Simulation summary

transition-state theory on rev-vdW-DF2//r²SCAN+rVV10 predicts that tetrakis(dimethylamido)hafnium adsorbed on a full inhibitor layer of dichlorodimethylsilane (bound by SiMe2Cl2 + H* → SiC2H6Cl* + HCl; 3.3 per nm²), less one molecule per cell, on a-HfO2 slab with 6.7 surface OH per nm² (A = 1.19 nm², P = 10 Pa) (remark: not checked against measurements; one patch of a glass that a learned potential made; with estimated vibrations) has a log10 of the equilibrium fractional coverage by the intact molecule, ignoring reactions (250 °C) of -10.3.